DFT results

According to DFT (PBE), the neutral V$_\text{Ti}$ defect (site 1 of 3) in tantalum titanium silicide TaTi$_3$Si$_4$ in Pmmm (32-atom cell) has an electronic density of states near the Fermi level (within about 0.4 eV) of 0.593 states/eV per atom. According to rev-vdW-DF2, a neutral W-on-Mo antisite (site 2 of 2) in NbWMo2S8 in P3m1 (36-atom cell) (remark: doubtful) has an electronic density of states near the Fermi level (within about 0.4 eV) of 0.188 states/eV per atom. At the AM05 level, Fe3NiSb3As5 in Pm shows an electronic density of states near the Fermi level (within about 0.4 eV) of 0.486 states/eV per atom, a spin polarization around the Fermi energy of 0.62 % and a largest on-site spin moment of 0.551 μB. According to optB86b-vdW, B2 NiAl in Pm$\bar{3}$m has an electronic density of states near the Fermi level (within about 0.4 eV) of 0.420 states/eV per atom. At the WC level, NiPtMn2 in I4/mmm (remark: not the ground state) shows an electronic density of states near the Fermi level (within about 0.4 eV) of 0.637 states/eV per atom, a spin polarization around the Fermi energy of -16.19 % and a largest on-site spin moment of 3.645 μB. According to r2SCAN+rVV10, the strontium hafnium antimonide SrHfSb$_2$ in R$\bar{3}$m has an electronic density of states near the Fermi level (within about 0.4 eV) of 0.203 states/eV per atom. According to r2SCAN meta-GGA, the O$_\text{C}$ defect (site 3 of 3) in hafnium carbide Hf$_8$C$_5$ in R$\bar{3}$m (1 in 10) has an electronic density of states near the Fermi level (within about 0.4 eV) of 0.349 states/eV per atom. According to LAK, the zirconium titanium nitride ZrTi$_3$N$_4$ in Pm$\bar{3}$m has an electronic density of states near the Fermi level (within about 0.4 eV) of 0.421 states/eV per atom.